DFT results

| Formula | Symmetry | System | Functional | ΔH_f [eV per atom] | experimental value |
|---|---|---|---|---|---|
| SrZrN₂ | R-3m, no. 166 | no spin | DFT (r2SCAN) | -1.56 | - |
| Mn₄GeAs₃ | Pm-3m, no. 221 | - | DFT (r2SCAN) | -0.29 | - |
| orthorhombic Y₂Mo₃O₁₂ | Pbcn, no. 60 | - | DFT-PBEsol | -2.58 | - |
| Bi₂SeS₂ | C2/m, no. 12 | - | r2SCAN+D4 | -0.41 | - |
| Li₈Ba₃Sr₃Si₄N₁₂ | P2, no. 3 | - | r2SCAN+rVV10 | -1.08 | - |
| AgScIn₇Al₇O₂₄ | P3m1, no. 156 | - | r2SCANh | -2.46 | - |
| Mg₉Hg₈Br₁₈ | P-31m, no. 162 | - | DFT (r2SCAN) | -1.29 | - |
| Ge₃As₂Te₆ | C2/m, no. 12 | - | rev-vdW-DF2 | -0.03 | - |
| Be2AlSbTe2 | Cmc21 | - | r2SCAN+rVV10 | -0.34 | - |
| NiZn₂ | Cmm2, no. 35 | - | DFT (r2SCAN) | -0.18 | - |
| Cd | R-3m, no. 166 | - | r2SCAN+rVV10 | 0.02 | Cd (α): formation enthalpy -0.14 kcal/mol |
| Ge₄Te₃Se₄ | P-1, no. 2 | no spin | r2SCAN+rVV10 | -0.14 | - |
| Pd₆S | P-3m1, no. 164 | - | DFT (r2SCAN) | -0.04 | - |
| CoGa₇Sb₈ | F-43m, no. 216 | - | r2SCAN+rVV10 | -0.11 | - |
| TiFe₅Al₂ | P4/mmm, no. 123 | - | DFT (r2SCAN) | -0.18 | - |
| LiCuAl₂S₄ | I-4, no. 82 | - | r2SCANh | -1.26 | - |
| orthorhombic LaGaO₃ | Pnma, no. 62 | - | DFT (r2SCAN) | -2.97 | - |
| ZnAl₂As₂Te | Cc, no. 9 | - | DFT (r2SCAN) | -0.56 | - |
| MgMo9Zn7Al18Ge | P1 | - | DFT (r2SCAN) | -0.28 | - |
| Ca₄TiSn₃O₁₂ | R-3, no. 148 | - | DFT (r2SCAN) | -2.70 | - |
| BaNd₂Co₂Si₂ | I4/mmm, no. 139 | - | r2SCAN+rVV10 | -0.52 | - |
| Ta₃Mo₁₈Tc₄S₄₇ | P3, no. 143 | - | r2SCAN+rVV10 | -0.95 | - |
| ordered Mg₀.₂₅Zn₀.₇₅Se | P-43m, no. 215 | - | r2SCAN+rVV10 | -0.97 | - |
| Cs₂PtTe₂S | P2₁/m, no. 11 | - | r2SCAN+rVV10 | -0.93 | - |